Calculated properties

BaCoF6 (R-3m) by PET-OMat-S (machine-learned potential) → polycrystalline shear modulus in the Voigt-Reuss-Hill approximation 17.46 GPa, Young's modulus E in the Hill approximation 46.54 GPa, C11 66.61 GPa, C12 37.06 GPa, C13 26.62 GPa, C33 109.1 GPa
Zr4Ru2NiGa (R-3m), +1.6% uniaxial strain along [0001] by PET-MAD-S 1.6 (machine-learned potential) → atomic volume 17.5 A^3/atom
LiAgAl2Se4 (I-4) by HSE06 → C33 61.17 GPa, C44 27.78 GPa, Poisson's ratio from the Hill-averaged bulk and shear moduli 0.315, longitudinal wave speed cL in a polycrystal 4.183 km/s, isotropic aggregate VS 2.174 km/s, θD^el 251.1 K
YBa2Au3O6 (P4/mmm) by MACE-MPA-0 (machine-learned potential) (remark: without LO-TO splitting) → highest optical phonon frequency at Γ 574 cm-1
MgRh5P (P4/mmm) by WC → N(E) within ~0.2 eV of EF 0.840 states/eV per atom
sodium lanthanum titanate (NaLaTi2O6) (P4/mmm), biaxial ε∥ = -1%, (100) plane by r²SCAN → lattice constant c 7.748 Å, ρ 5.087 g/cm3, average nearest-neighbor distance ⟨dNN⟩ 2.073 Å, d_min(La–first shell) 2.639 Å, first-shell La bond distance (max.) 2.729 Å, lattice strain perpendicular to the (100) planes 0.664 %
MgMnF6 (R-3), external pressure of 10 GPa by r²SCAN → maximum site-projected spin moment 2.748 μB
Ba2CdAs2 (Ibam), shear strain of +3% between the [001] and [010] directions by r²SCAN → calculated lowest direct bandgap 1.163 eV